According to r²SCAN, a neutral Al-on-Ga antisite (Al(Ga)) in SrGa₂Al₆ [P4/mmm, No. 123] (36-atom simulation cell) has a near-Fermi-level density of states (DOS, window half-width ≈ 0.4 eV) of 0.393 states/eV per atom.
According to PBEsol+SOC, the Ta₂PtPd₄ (100) surface [C2/m, No. 12] (8.9 Å thick layer) has a near-Fermi-level density of states (DOS, window half-width ≈ 0.2 eV) of 0.654 states/eV per atom.
At the PBEsol level, the Ge₅Si (001) surface [C2/m, No. 12] (10.2 Å thick hydrogen-passivated film) shows a conduction band minimum below the vacuum level of 3.55 eV.
According to PBEsol, the V₈Au (100) surface [I4/mmm, No. 139] (4.4 Å thick layer) has a surface energy per unit area of 3.13 J/m2.
At the PBEsol level, a neutral P monovacancy (V(P)) in PNO [I2₁2₁2₁, No. 24] (48-site supercell, all Δμ = 0 relative to the elemental phases) shows a formation energy of 8.40 eV.
At the HSE06 level, Ge on the Si site (Ge(Si)) (next to 2 C) in Si₄C [I4₁/amd, No. 141] (1-in-40 replacement) shows a substitutional energy of 0.43 eV.
According to r²SCAN, a neutral Au-on-Pd antisite in Mn2PdAu3 [Cmmm] (36-atom cell) has a near-Fermi-level density of states (DOS, window half-width ≈ 0.4 eV) of 0.380 states/eV per atom, a total spin magnetic moment of the cell of 0.000 μ_B and a maximum local spin moment of 4.376 μ_B.
According to PBEsol, the Y₂PdCuAl₄ (010) surface [Amm2, No. 38] (4.2 Å thick layer) has a near-Fermi-level density of states (DOS, window half-width ≈ 0.2 eV) of 0.762 states/eV per atom.
According to N12, Hf4ZnN3 [P63/mmc] has a near-Fermi-level density of states (DOS, window half-width ≈ 0.4 eV) of 0.361 states/eV per atom.
At the PBEsol level, Hg on the Al site (Hg(Al)) (4-fold site) in brownmillerite Ca₂Al₂O₅ (1-in-8 replacement) (remark: doubtful: the moment doesn't fit the electron count, so bands are partly filled on this k-mesh) shows a total spin magnetic moment of the cell of 0.778 μ_B and a maximum local spin moment of 0.095 μ_B.
According to r²SCAN, LaNiSi₂ [R-3m, No. 166] has a near-Fermi-level density of states (DOS, window half-width ≈ 0.2 eV) of 0.371 states/eV per atom and an average Fermi velocity of 5.559 10⁵ m/s.
At the HSE06 level, the (10-11) surface of NiCu2 [P-3m1] (10.2 Å film) shows a work function of 4.73 eV.
According to HSE06, the YScAg₄ (101) surface [P4/mmm, No. 123] (10.0 Å thick layer) has a near-Fermi-level density of states (DOS, window half-width ≈ 0.2 eV) of 0.392 states/eV per atom.
According to r²SCAN, Bi on the Te site (Bi(Te)) (site 3 of 5) in TlGe₃SbTe₅ [Cm, No. 8] (1-in-15 replacement) has a substitutional energy of 0.98 eV.
According to HSE06, Sb substituting for Sn in BaPtGaSn2 [I4mm] (10% Sb) has a near-Fermi-level density of states (DOS, window half-width ≈ 0.4 eV) of 0.270 states/eV per atom.
According to r²SCAN, the PtCu₂Al (100) surface [I-4m2, No. 119] (7.5 Å thick layer) has a surface energy per unit area of 1.80 J/m2.
According to CHGNet 0.3.0 (machine-learned potential), the U₂Co₃Si (10-10) surface [P6₃/mmc, No. 194] (4.4 Å thick layer) has a surface energy per unit area of 1.45 J/m2.
According to PET-OMat-S (machine-learned potential), a neutral Mn monovacancy (V(Mn)) in Ta₂Mn₃Ge [R-3m, No. 166] (24-site supercell, all Δμ = 0 relative to the elemental phases) has a formation energy of 2.08 eV.
According to PET-MAD-S 1.6 (machine-learned potential), a neutral Ge-on-Ta antisite (Ge(Ta)) in Ta₄VGe₃ [C2/c, No. 15] (32-site supercell, all Δμ = 0 relative to the elemental phases) has a formation energy of 2.11 eV.
According to r²SCAN+D3(BJ)-ATM, Sr₂Pd₄As₃ [I-4m2, No. 119] has an atomic volume of 20.6 A^3/atom.
According to r²SCAN, Ru₄BeSn₇ [Imma, No. 74] (dopants far apart) (remark: doubtful) has an E_int of the pair (< 0 for attraction) of -0.203 eV.
At the r²SCAN level, Co₄Pt₅Cu [P4/mmm, No. 123] shows an E_form of -0.16 eV per atom.
According to r²SCAN+rVV10+SOC, Cu substituting for Nb in Nb3Ir [Pm-3n] (1 in 24) has a near-Fermi-level density of states (DOS, window half-width ≈ 0.4 eV) of 0.672 states/eV per atom.
At the HSE06 level, the Hf₃CoGa₃ (001) surface [C2/m, No. 12] (12.4 Å thick layer) (remark: doubtful: it includes the strain energy of another functional's geometry) shows a surface energy per unit area of 2.10 J/m2.
At the PBEsol level, YRh2Sn [P4/mmm] shows a near-Fermi-level density of states (DOS, window half-width ≈ 0.4 eV) of 0.594 states/eV per atom.
At the PBEsol level, the Na₂ThF₆ (11-20) surface [P-31m, No. 162] (11.3 Å thick layer) shows a calculated bandgap energy of 6.08 eV.
According to HSE06, the Ra₂SrPo₃ (10-10) surface [P-3m1, No. 164] (13.1 Å thick layer) (remark: doubtful: the cell's symmetry or starting geometry may have kept it from a lower structure) has an ionisation energy of 4.07 eV.
At the PBEsol level, CaMg₃Hg₄As₄ [P1, No. 1] shows a near-Fermi-level density of states (DOS, window half-width ≈ 0.4 eV) of 0.113 states/eV per atom.
According to PBEsol, P on the O site (P(O)) in BaSr₂GaO₄F [I4/mcm, No. 140] (1-in-16 replacement) has a total spin magnetic moment of the cell of 1 μ_B and a maximum local spin moment of 0.328 μ_B.
At the SOGGA11 level, Pt on the Pd site (Pt(Pd)) (site 4 of 4) in Sc₂Pd₉Te [P4/mmm, No. 123] (x_Pt = 11.1%) shows a near-Fermi-level density of states (DOS, window half-width ≈ 0.4 eV) of 0.666 states/eV per atom.
According to r²SCAN, the TiMo₂SiC₄ (11-20) surface [P3m1, No. 156] (6.6 Å thick layer) has a conduction band minimum below the vacuum level of 4.18 eV.
According to PBEsol, a neutral Fe-on-Pt antisite (Fe(Pt)) in FeRh₂Pt [P4/mmm, No. 123] (32-site supercell, all Δμ = 0 relative to the elemental phases) has a formation energy of 0.63 eV.